compound & space group & case & theory & remark & result & experimental value \\
\hline
lithium gallium oxide (LiGaO2) & No. 33 & - & r2SCAN & - & volumetric mass density 4.21 g/cm³; ΔE vs. competing phases -87 meV per atom; cohesive energy Ec 4.74 eV atom⁻¹ & density = 4.187 g/cm³ (orthorhombic, point group mm2, single crystal) \\
strontium gallium oxide (SrGa12O19) & No. 186 & - & r2SCAN & - & volumetric mass density 6.14 g/cm³; ΔE vs. competing phases -3 meV per atom; cohesive energy Ec 4.98 eV atom⁻¹ & - \\
silver tungsten selenide (Ag2WSe4) & No. 121 & - & r2SCAN+rVV10 & - & calculated bandgap energy 1.2 eV & - \\
MgAuGa & P-62m & (20-21) surface & r2SCAN & - & surface energy per unit area 1.0 J m⁻² & - \\
zirconium nitride (Zr6N) & No. 162 & - & r2SCAN & - & mean atomic volume 21 Å3/atom & - \\
half-Heusler NbRuSb & F-43m & gap: G0W0, wavelength: 589, thickness: 50 & r2SCAN & - & calculated Kane parameter Ep for the transition across the lowest direct bandgap 1.79 eV & - \\
cadmium beryllium selenide (Cd4BeSe5) & No. 82 & - & AMSET without the carriers' screening of phonons (r2SCAN's bands fitted to HSE06's, with spin-orbit coupling) & - & polar optical phonon (POP) fraction of intrinsic hole scattering at 600 K 96 %; p-type power factor anisotropy at 600 K (AMSET, best-axis peak over worst-axis value at the same doping) 1.0; maximum p-type power factor along the best axis at 600 K from AMSET 8.8 μW/(cm K²); σ (p = 10¹⁹ cm⁻³, 600 K, AMSET) 15 S/cm; hole mobility at p = 10¹⁹ cm⁻³ and 600 K (AMSET) 10 cm²/(V s) & - \\
cesium erbium telluride (CsErTe2) & No. 194 & - & HSEsol, of the electrons alone, at long wavelengths & - & birefringence Δn 0.233; index of refraction (n) 2.431 & - \\
intermetallic Ti8Nb & No. 191 & - & PBEsol & - & net magnetization 0.0 μ_B/atom & - \\
lead cadmium selenide (Pb3CdSe4) & No. 166 & - & vdW-DF3-opt2 & - & net magnetization 0.0 μ_B/atom & - \\
intermetallic PmAl3 & No. 194 & - & r2SCAN & 4f moments left out & net magnetization 0.0 μ_B/atom & - \\
calcium platinum boride (Ca3Pt7B2) & No. 166 & - & r2SCAN & - & formation energy per atom -0.9 eV atom⁻¹ & - \\
ordered Mg0.25Hg0.75Te & No. 215 & - & r2SCAN+rVV10 & - & mean atomic volume 34 Å3/atom & - \\
Na2FeF5 & C2/c & gap: HSE06, wavelength: 203, period: 105, width: 32, height: 158 & r2SCAN+U with the gap of HSE06, with independent particles & - & 203 nm refractive index (RI) of the film 1.78; optical constant k of the film at 203 nm 0.18 & - \\
InGeSe & No. 166 & - & r2SCAN & - & r2SCAN electron-phonon coupling constant λ at a doping of 0.1 holes per atom 0.47; logarithmic average phonon frequency ω_log at 0.1 holes per atom in r2SCAN 11.9 meV; superconducting Tc from an anisotropic r2SCAN calculation at a hole concentration of 0.1 per atom 2.1 K; r2SCAN Tc for p-type doping of 0.1 holes per atom 1.1 K & - \\
PuPd8 & I4/mmm & - & Meep, on r2SCAN & - & dense-line contrast of the mask 93.6 %; mask-induced best-focus difference between two pitches 12.4 nm & - \\